Computed values

## O4ScTa (I-4m2)
TASK results
remark: doubtful
effective mass of electrons: 0.55 m_e

## Ba2F2Te2Zn (P-4m2)
AM05 results
effective mass of electrons: 0.26 m_e

## ordered GaP0.25As0.5Sb0.25 (I-4)
PBEsol results
effective mass of electrons: 0.03 m_e

## Br5CaClLi2Mg (P1)
PBEsol results
effective mass of electrons: 0.34 m_e

## CaPSY (R3m)
r2SCAN results
effective mass of electrons: 0.32 m_e

## Cu2MgS2SiTe2 (Fmm2)
HSE12+SOC results
effective mass of electrons: 0.28 m_e

## ordered Mg0.75Cd0.25O (Cmmm)
PBEsol results
effective mass of electrons: 0.27 m_e

## Be3Cd2S2Te3 (R3m)
r²SCAN+rVV10 results
effective mass of electrons: 0.24 m_e

## CaO6TaV (Cm)
PBEsol results
remark: doubtful
effective mass of electrons: 6.04 m_e

## ordered Ga1.5Al1.5BP4 (R3m)
HSE06 results
effective mass of electrons: 0.29 m_e

## AsGaO4 (I41/amd)
MS0 results
effective mass of electrons: 0.20 m_e

## Ba2OSb2Zn2 (P63/mmc)
AM05+U results
effective mass of electrons: 0.25 m_e

## As2Ca2SSr2 (I4/mmm)
r²SCAN-L results
effective mass of electrons: 0.35 m_e

## AlB4N3P2 (R3m)
r2SCAN results
effective mass of electrons: 0.42 m_e

## Cd6TiO8 (Fm-3m)
PBEsol results
remark: doubtful: the gap is so narrow that the bands may be inverted
effective mass of electrons: 0.19 m_e

## Ag2CdGeSe3Te (Cm)
mBJ results
effective mass of electrons: 0.14 m_e

## AtBaHO (C2/m)
PBEsol results
effective mass of electrons: 0.27 m_e

## ordered In0.4Sc0.2Al0.4N (R3m)
r2SCAN results
effective mass of electrons: 0.22 m_e

## CsMgRbSe2 (I-4m2)
r2SCAN results
effective mass of electrons: 0.27 m_e

## F3Li2Na (I4/mmm)
HSE06 results
effective mass of electrons: 0.64 m_e

## AsClSe (P63mc)
PBEsol+D3(BJ) results
effective mass of electrons: 0.28 m_e

## GaIrMgTi (F-43m)
PBEsol results
effective mass of electrons: 0.89 m_e

## InRb2S4Sc (P2/m)
r2SCAN results
effective mass of electrons: 0.44 m_e

## BaSrAuP (F-43m)
PBEsol+D3(BJ) results
effective mass of electrons: 0.11 m_e

## Ba2Li2S4SeZr (C2/m)
r2SCAN results
effective mass of electrons: 0.57 m_e

## Ag3Ga2InS6 (C2/m)
TASK results
remark: doubtful
effective mass of electrons: 0.36 m_e

## AgAl2CuS4 (I-42m)
r2SCAN results
effective mass of electrons: 0.25 m_e

## PbS4Si (I-4)
PBEsol results
effective mass of electrons: 0.58 m_e

## Al3Ga3S3SeTe2 (P31m)
r²SCAN+D3(BJ) results
effective mass of electrons: 0.52 m_e

## KVBr4Cl2 (I-4m2)
PBEsol results
remark: doubtful
effective mass of electrons: 1.92 m_e

## GeHfN2O (Cm)
HLE17 results
remark: doubtful
effective mass of electrons: 0.57 m_e

## HTeTl (P-1)
TASK results
remark: doubtful: the gap is so narrow that the bands may be inverted
effective mass of electrons: 0.30 m_e